Calculations on a (10-2)-oriented Co2SiB surface (space group P2_1) with r2SCAN yield a specific surface energy of 2.1 J/m^2.
With r2SCAN+rVV10, we obtain for a (111)-oriented BaWSe4 surface (space group Pnma) (remark: perhaps lowered by a distortion) a specific surface energy of 0.3 J/m^2.
With r2SCAN, we obtain for a (20-21)-oriented D019 TiCo3 surface a specific surface energy of 2.2 J/m^2.
Calculations on a (10-2)-oriented Cs8CrO5(N3)3F surface (space group P1) (no spin) with r2SCAN+rVV10 (remark: perhaps lowered by a distortion) yield a specific surface energy of 0.3 J/m^2.
With r2SCAN, we obtain for a (11-26)-oriented LiAsF6 surface (space group R-3) a specific surface energy of 0.2 J/m^2.
With r2SCAN, we obtain for a (01-15)-oriented NaFe4N4 surface (space group R-3m) a specific surface energy of 1.2 J/m^2.
Calculations on a (010)-oriented Ta4CoN2 surface (space group Cmcm) with r2SCAN yield a specific surface energy of 2.6 J/m^2.
Calculations on a (111)-oriented V2FeCo surface (space group Fm-3m) with r2SCAN+rVV10 yield a specific surface energy of 3.2 J/m^2.
Calculations on the (10-10) surface of Cs12BaI14 (space group R-3) with r2SCAN yield a specific surface energy of 0.1 J/m^2.
With r2SCAN, we obtain for a (110)-oriented ordered Mg0.75Zn0.25S surface (space group P-43m) a specific surface energy of 0.6 J/m^2.
Calculations on the (114) surface of LiBC2O6 (space group I-42d) with r2SCAN yield a specific surface energy of 0.0 J/m^2.
Calculations on a (110)-oriented Pb2HfO4 surface (space group Pbam) with r2SCAN+rVV10 yield a specific surface energy of 0.5 J/m^2.